Simulation summary

O3 Tl2 V1 in Pnma / Boltzmann equation in the hybrid HSE06 (remark: without scattering by spins) / ratio of the best direction's lattice thermal conductivity to the worst's at 300 K by the Boltzmann equation in HSE06 2.68 / lattice thermal conductivity in its worst direction at 300 K by the Boltzmann equation in HSE06 0.42 W/(m K) / mean lattice thermal conductivity in HSE06 at 300 K 0.67 W/(m K)
Ag3 Cu1 Mg4 Sb4 in I-42m / Boltzmann equation in the hybrid HSE06 (remark: without scattering by electrons; metallic, and in good metals electrons carry most of the heat; the lattice part leaves out scattering by electrons, so may be too high) / ratio of the best direction's lattice thermal conductivity to the worst's at 300 K by the Boltzmann equation in HSE06 1.06 / lattice thermal conductivity in its worst direction at 300 K by the Boltzmann equation in HSE06 2.42 W/(m K) / mean lattice thermal conductivity at 300 K by the Boltzmann equation in HSE06 2.51 W/(m K)
O4 Pb1 Tl2 V1 in Pnma / Boltzmann equation in the hybrid HSE06 (remark: without scattering by spins) / ratio of the best direction's lattice thermal conductivity to the worst's at 300 K by the Boltzmann equation in HSE06 3.84 / lattice thermal conductivity in its worst direction at 300 K by the Boltzmann equation in HSE06 0.42 W/(m K) / mean lattice thermal conductivity in HSE06 at 300 K 0.83 W/(m K)
InWO4 in Cmmm / Boltzmann equation in the hybrid HSE06 (remark: without scattering by spins) / ratio of the best direction's lattice thermal conductivity to the worst's at 300 K by the Boltzmann equation in HSE06 2.44 / lattice thermal conductivity in its worst direction at 300 K by the Boltzmann equation in HSE06 14.77 W/(m K) / mean lattice thermal conductivity in HSE06 at 300 K 23.6 W/(m K)